Computed values

DFT-LDA predicts that Mo (molybdenum) has a density of electronic states g(E) within roughly 0.2 eV on either side of the Fermi level of 0.600 states/eV per atom and a mean carrier speed at the Fermi energy of 8.194 10⁵ m/s.
DFT (PBEsol) predicts that PtPdGeSi in Pmc21 has a density of electronic states g(E) within roughly 0.2 eV on either side of the Fermi level of 0.244 states/eV per atom.
DFT (PBE) gives a (0001) film of Mg-Au compound Mg₃Au (≈8 Å thick, Mg → Mn substitution at the outermost Mg sites) a density of electronic states g(E) within roughly 0.2 eV on either side of the Fermi level of 0.499 states/eV per atom, a spin polarization near E_F of -2.59 % and a max. atomic spin moment m_s of 3.955 μB.
optB88-vdW gives HfTiSi2 in Pmc21 a density of electronic states g(E) within roughly 0.2 eV on either side of the Fermi level of 0.291 states/eV per atom.